Computed values

orthorhombic MnCoPtNi (Pmmm), -0.75% biaxial strain in the (001) plane
functional: DFT (r2SCAN)
average volume per atom: 12.8 Å³ per atom

monoclinic CaGaAlSe<sub>2</sub>S<sub>2</sub> (P2<sub>1</sub>), +1.6% biaxial strain in the (010) plane
functional: DFT (r2SCAN)
total (electronic + ionic) dielectric constant: 9.7